PET-OMat-S (machine-learned potential) predicts that Cr2Ti3Hf2N7 [R3m] (remark: without LO-TO splitting) has a maximum zone-center phonon frequency (no LO-TO splitting) of 561 cm⁻¹.

r2SCAN+rVV10 gives Nb2Au [C2/m] an average volume per atom of 17.6 Å^3/atom.

DFT-r2SCAN gives Sc5Rh4Pd [P4/mmm] (on the lattice of Sc5Co4Pd) a N(E) within ~0.2 eV of EF of 0.404 states/eV per atom.

DFT-HSE06 gives Sc6S2OSe6 [Imm2] (-3.6% biaxial strain in the (001) plane) a calculated smallest valence-to-conduction band gap at the same k-point of 3.305 eV, an E_strain of 7.211 meV atom⁻¹ and a mean in-plane stress σ∥ (positive = tensile) of -1.075 GPa.

DFT-PBEsol gives TlYbF3 [Pm-3m] an average volume per atom of 16.3 Å^3/atom.

PBEsol+DMFT predicts that CrGa3 [I4/mmm] (on the lattice of CrAl3) has a maximum dynamically screened moment of a d shell in the paramagnetic state of 2.542 μ_B and a highest instantaneous on-site magnetic moment of the d electrons of 3.051 μ_B.

SCAN0 gives Ag2GeTe3 [Cmc2_1] (-4.5% biaxial strain in the (100) plane) a calculated smallest valence-to-conduction band gap at the same k-point of 1.502 eV.

DFT-HSE06 predicts that Cr4Al23 [P6_3/mmc] (remark: doubtful: it includes the strain energy of another functional's geometry) has a formation energy per atom of 0.05 eV/atom.

r2SCAN+D3(BJ) predicts that C4H9PO4S [Pc] has a direction-averaged hole mass mh (harmonic mean) of 1.767 m0.

DFT-PBEsol gives Ta3ZnN [Cmcm] (at 6 GPa) an average volume per atom of 13.6 Å^3/atom.

LAK predicts that V3Ir2 [P4/mmm] has a N(E) within ~0.2 eV of EF of 0.943 states/eV per atom.

DFT-PBEsol predicts that Nd2MnReGe2 [P-4m2] has a N(E) within ~0.2 eV of EF of 2.458 states/eV per atom, a spin polarisation near the Fermi level of 65.90 % and a max. atomic spin moment ms of 3.136 μ_B.